Q: What does HSE06 give for Ca2RuIrGaSi (space group Pmm2, orthorhombic) (shear strain of +2.25% between the [010] and [100] directions)?
A: The average DOS within approximately ±0.2 eV of the Fermi level is 0.177 states/eV per atom, the elastic strain energy is 2.638 meV per atom and the shear stress component is 1.804 GPa.

Task: estimate the optB88-vdW result for MgCuAl (space group Imma, orthorhombic) (under 20 GPa).
Answer: average DOS within approximately ±0.2 eV of the Fermi level 0.199 states/eV per atom

Task: estimate the HSE06 result for SrPdP (space group P-6m2).
Answer: average DOS within approximately ±0.2 eV of the Fermi level 0.368 states/eV per atom and Fermi-surface average of v_F 7.136 10⁵ m/s

Q: What does vdW-DF3-opt1 give for MgCu2SbS4 (space group I-42m, tetragonal)?
A: The average DOS within approximately ±0.2 eV of the Fermi level is 0.415 states/eV per atom.

Q: What does PBEsol give for HfCuNiAl (space group F-43m)?
A: The average DOS within approximately ±0.2 eV of the Fermi level is 0.437 states/eV per atom, the Fermi-surface average of v_F is 4.187 10⁵ m/s, the G_VRH is 55.30 GPa, the Young's modulus E in the Hill approximation is 148.9 GPa, the single-crystal elastic constant C11 is 211.0 GPa and the single-crystal elastic constant C12 is 136.8 GPa.

Task: estimate the LDA result for CoNiAg (space group I4mm, tetragonal).
Answer: average DOS within approximately ±0.2 eV of the Fermi level 0.965 states/eV per atom, Fermi-surface average of v_F 2.729 10⁵ m/s, spin polarisation near the Fermi level -66.84 % and largest atomic spin magnetic moment 1.667 Bohr magnetons

Task: estimate the LDA result for Ti2SnN (space group P63/mmc, hexagonal).
Answer: average DOS within approximately ±0.2 eV of the Fermi level 0.711 states/eV per atom

Q: What does PBEsol give for TiRu4Pt (space group F-43m, cubic)?
A: The average DOS within approximately ±0.2 eV of the Fermi level is 1.613 states/eV per atom.

Task: estimate the HSE06+D3(BJ) result for ZrReS4 (space group Cm, monoclinic).
Answer: average DOS within approximately ±0.2 eV of the Fermi level 0.174 states/eV per atom, G_VRH 39.24 GPa, Young's modulus E in the Hill approximation 97.28 GPa and polycrystalline Poisson's ratio ν (Hill average) 0.240

Q: What does PBEsol give for ordered Hf2In0.5Ga0.5O (space group P-6m2, hexagonal)?
A: The average DOS within approximately ±0.2 eV of the Fermi level is 0.659 states/eV per atom, the G_VRH is 71.58 GPa, the Young's modulus E in the Hill approximation is 186.2 GPa, the single-crystal elastic constant C11 is 252.2 GPa, the single-crystal elastic constant C12 is 82.71 GPa and the single-crystal elastic constant C13 is 128.1 GPa.

Task: estimate the PBEsol result for Mo2WTiSi4 (space group Pmm2, orthorhombic).
Answer: average DOS within approximately ±0.2 eV of the Fermi level 0.471 states/eV per atom, G_VRH 78.12 GPa, Young's modulus E in the Hill approximation 207.1 GPa, polycrystalline Poisson's ratio ν (Hill average) 0.326, longitudinal sound speed in the polycrystalline material 6.265 km s⁻¹ and S-wave velocity of the polycrystalline material 3.187 km s⁻¹

Q: What does HSE06 give for Zr4GaGeC2 (space group P-6m2, hexagonal) (keeping the Zr4GaSnC2 lattice)?
A: The average DOS within approximately ±0.2 eV of the Fermi level is 0.291 states/eV per atom.

Task: estimate the LDA result for VBiTe (space group Pmn21) (remark: not the ground state).
Answer: average DOS within approximately ±0.2 eV of the Fermi level 0.736 states/eV per atom, spin polarisation near the Fermi level -24.52 % and largest atomic spin magnetic moment 2.050 Bohr magnetons

Task: estimate the r2SCAN result for Nb2W (space group I4/mmm).
Answer: average DOS within approximately ±0.2 eV of the Fermi level 0.972 states/eV per atom and Fermi-surface average of v_F 5.341 10⁵ m/s

Task: estimate the SOGGA result for Cu3Zn2Al (space group Cmmm, orthorhombic).
Answer: average DOS within approximately ±0.2 eV of the Fermi level 0.201 states/eV per atom

Task: estimate the r²SCAN+SOC result for HfTiSi4 (space group C2/m).
Answer: average DOS within approximately ±0.2 eV of the Fermi level 0.460 states/eV per atom

Q: What does MS-PBEl give for B19 MoRh (shear strain of +1.5% between the [100] and [001] directions)?
A: The average DOS within approximately ±0.2 eV of the Fermi level is 0.745 states/eV per atom, the Fermi-surface average of v_F is 5.205 10⁵ m/s, the elastic strain energy is 1.332 meV per atom and the shear stress component is 1.985 GPa.

Q: What does PBEsol give for Sb3AlAs4 (space group P3m1, trigonal) (keeping the In3AlAs4 lattice)?
A: The average DOS within approximately ±0.2 eV of the Fermi level is 0.501 states/eV per atom.

Q: What does LDA give for WAs2 (space group C2/m) (+2.4% biaxial strain in the (010) plane, other dimensions held)?
A: The average DOS within approximately ±0.2 eV of the Fermi level is 0.445 states/eV per atom.

Q: What does HSE06 give for LaPt5 (space group P6/mmm, hexagonal)?
A: The average DOS within approximately ±0.2 eV of the Fermi level is 0.505 states/eV per atom.

Task: estimate the LDA result for Pd2B (space group Pnnm, orthorhombic).
Answer: average DOS within approximately ±0.2 eV of the Fermi level 0.275 states/eV per atom

Task: estimate the BLYP result for Rb2WOCl5 (space group I4mm) (+1.5% uniaxial strain along [001], other dimensions held).
Answer: average DOS within approximately ±0.2 eV of the Fermi level 0.447 states/eV per atom

Task: estimate the MS2 result for MnAu5 (space group P-62m, hexagonal).
Answer: average DOS within approximately ±0.2 eV of the Fermi level 0.360 states/eV per atom, spin polarisation near the Fermi level -20.47 % and largest atomic spin magnetic moment 4.196 Bohr magnetons

Q: What does PBEsol give for VB2 (space group R-3m, rhombohedral) (-0.8% strain applied along the [0001] axis)?
A: The average DOS within approximately ±0.2 eV of the Fermi level is 0.186 states/eV per atom, the elastic strain energy is 1.005 meV per atom and the σ (uniaxial, tension positive) is -4.993 GPa.

Q: What does HSEsol+SOC give for Pt2CdZn (space group Pmmm) (on the lattice of Pt2AgZn)?
A: The average DOS within approximately ±0.2 eV of the Fermi level is 0.212 states/eV per atom and the Fermi-surface average of v_F is 11.29 10⁵ m/s.

Q: What does PBEsol give for TaTiC2 (space group Pmmn, orthorhombic)?
A: The average DOS within approximately ±0.2 eV of the Fermi level is 0.297 states/eV per atom, the G_VRH is 220.7 GPa, the Young's modulus E in the Hill approximation is 532.8 GPa, the polycrystalline Poisson's ratio ν (Hill average) is 0.207, the longitudinal sound speed in the polycrystalline material is 7.721 km s⁻¹ and the S-wave velocity of the polycrystalline material is 4.692 km s⁻¹.

Q: What does rev-vdW-DF2 give for Y2B (space group R-3m)?
A: The average DOS within approximately ±0.2 eV of the Fermi level is 1.783 states/eV per atom and the Fermi-surface average of v_F is 1.760 10⁵ m/s.

Task: estimate the r2SCAN result for RhPdCuAl (space group F-43m, cubic) (+1% biaxial strain parallel to (111)).
Answer: average DOS within approximately ±0.2 eV of the Fermi level 0.260 states/eV per atom, Fermi-surface average of v_F 6.713 10⁵ m/s, elastic strain energy 3.047 meV per atom and mean in-plane normal stress in the tension-positive convention 3.611 GPa

Q: What does r²SCAN+SOC give for Al5GaSn (space group P4/mmm, tetragonal)?
A: The average DOS within approximately ±0.2 eV of the Fermi level is 0.386 states/eV per atom.

Q: What does AM05 give for ScAgSi (space group P-6m2, hexagonal)?
A: The average DOS within approximately ±0.2 eV of the Fermi level is 0.481 states/eV per atom and the Fermi-surface average of v_F is 4.960 10⁵ m/s.

Q: What does HSE06 give for 2H-Au?
A: The average DOS within approximately ±0.2 eV of the Fermi level is 0.244 states/eV per atom and the Fermi-surface average of v_F is 15.95 10⁵ m/s.

Task: estimate the LDA (VWN) result for ZrSnTe4 (space group P2/m, monoclinic) (remark: doubtful).
Answer: average DOS within approximately ±0.2 eV of the Fermi level 0.445 states/eV per atom